DFT results

Q: What does r²SCAN+rVV10//rev-vdW-DF2 give for the decomposition of surface-bound CH₂NH₂ to surface-bound CH₂ and NH₂ on silicon-terminated CoSi₂(111) (remark: not checked against measurements)?
A: The reaction energy for separately adsorbed reactants and products is -0.97 eV.

Q: What does r²SCAN+rVV10 give for the reaction Mo(NMe2)4 → C8H23MoN4* + H* (by C-H scission; Mo(NMe2)4 = tetrakis(dimethylamido)molybdenum) at a full inhibitor layer of acetic acid (bound by AcOH → C2H3O* + O* + ½ H2; 3.9 per nm²) on Mo(110) (clean surface) (lateral cell area: 1.54 nm²) (remark: not checked against measurements; a product has no bond to the surface, and might desorb)?
A: The energy change of reaction from isolated reactants to adsorbed products is -0.53 eV.

Q: What does r²SCAN+rVV10//rev-vdW-DF2 give for the reaction HMe-amd* → Me-amd* + H* on Ir(111) (HMe-amd: N,N'-dimethylacetamidine, Me-amd: N,N'-dimethylacetamidinate) (remark: not checked against measurements)?
A: The reaction energy for separately adsorbed reactants and products is -0.17 eV.

Task: estimate the r²SCAN+rVV10 result for the reaction HfCp(NMe2)3 → C11H22HfN3* + H* (by C-H scission; HfCp(NMe2)3 = (cyclopentadienyl)tris(dimethylamido)hafnium) on bare Ru(0001) (1.01 nm² cell) (remark: not checked against measurements).
Answer: energy change of reaction from isolated reactants to adsorbed products -4.08 eV